DFT results

formula & symmetry & system & functional & result \\
\hline
wurtzite MgS & P63mc & +1.6% biaxial strain in the (0001) plane, other dimensions held & DFT (PBEsol) & mean distance to the nearest neighbour 2.473 Å; shortest distance from S to its first shell of neighbours 2.473 Å; longest distance from S to its first shell of neighbours 2.474 Å \\
Sn4S3Te & R-3m & with the lattice vectors of Ge4S3Te & r2SCAN meta-GGA & mean distance to the nearest neighbour 2.746 Å; mean distance from the Sn site to its 6 nearest neighbours 2.775 Å \\
Pt5PdGe2Si & Amm2 & ε = +3% along [010], all other strain components zero & r2SCAN meta-GGA & mean distance to the nearest neighbour 2.502 Å; shortest distance from Pt to its first shell of neighbours 2.468 Å; longest distance from Pt to its first shell of neighbours 3.004 Å \\
ZnO & - & sheet & DFT-LDA & mean distance to the nearest neighbour 2.025 Å; height between the outermost atoms 2.247 Å; lattice constant a 2.863 Å; mean distance from the Zn site to its 5 nearest neighbours 2.059 Å \\
FePtNi6 & P4/mmm & +1.2% shear deformation between [110] and [001] & DFT (PBEsol) & mean distance to the nearest neighbour 2.459 Å; shortest distance from Ni to its first shell of neighbours 2.441 Å; longest distance from Ni to its first shell of neighbours 2.573 Å \\
AuCu2Sn & Pmmn & +2.25% shear deformation between [001] and [010] & r2SCAN meta-GGA & mean distance to the nearest neighbour 2.692 Å; shortest distance from Sn to its first shell of neighbours 2.749 Å; longest distance from Sn to its first shell of neighbours 2.991 Å \\
Zr2NCl & P-6m2 & on the lattice of Ti2NCl & DFT (PBE) & mean distance to the nearest neighbour 2.297 Å; mean distance from the Zr site to its 3 nearest neighbours 2.225 Å \\
CdS & P63mc & on the lattice of CdSe & DFT (PBEsol) & mean distance to the nearest neighbour 2.635 Å; mean distance from the S site to its 4 nearest neighbours 2.638 Å \\
WMo2ReS8 & P3m1 & (0001) biaxial strain, ε_∥ = +2.25%, ε_⊥ = 0 & PBE+D3(BJ) & mean distance to the nearest neighbour 2.411 Å; shortest distance from Mo to its first shell of neighbours 2.416 Å; longest distance from Mo to its first shell of neighbours 2.417 Å \\
Sc3AlB2N6 & Amm2 & with the lattice vectors of Ga3AlB2N6 & rev-vdW-DF2 & mean distance to the nearest neighbour 1.668 Å; mean distance from the Sc site to its 3 nearest neighbours 1.737 Å \\
LuTiNbAl & Pmm2 & with the lattice vectors of LuHfNbAl & DFT (PBE) & mean distance to the nearest neighbour 2.965 Å; mean distance from the Ti site to its 12 nearest neighbours 3.101 Å \\
cobalt aluminide & R-3m & ε = +1.5% along [11-20], all other strain components zero & DFT (PBEsol) & mean distance to the nearest neighbour 2.465 Å; shortest distance from Al to its first shell of neighbours 2.465 Å; longest distance from Al to its first shell of neighbours 2.722 Å \\
InGaAl2N4 & Pm & (010) biaxial strain, ε_∥ = +2.25%, ε_⊥ = 0 & DFT (PBEsol) & mean distance to the nearest neighbour 1.955 Å; shortest distance from N to its first shell of neighbours 1.893 Å; longest distance from N to its first shell of neighbours 2.192 Å \\
diiron silicide & P63/mmc & with the lattice vectors of Fe2Ge & DFT (PBEsol) & mean distance to the nearest neighbour 2.389 Å; mean distance from the Si site to its 11 nearest neighbours 2.537 Å \\
tin diselenide & Fd-3m & with the lattice vectors of SnS2 & DFT (PBE) & mean distance to the nearest neighbour 2.695 Å; mean distance from the Se site to its 3 nearest neighbours 2.695 Å \\
MnCoF4 & Cmmm & ε = +1.6% along [100], all other strain components zero & DFT (PBEsol) & mean distance to the nearest neighbour 2.043 Å; shortest distance from F to its first shell of neighbours 2.025 Å; longest distance from F to its first shell of neighbours 2.119 Å \\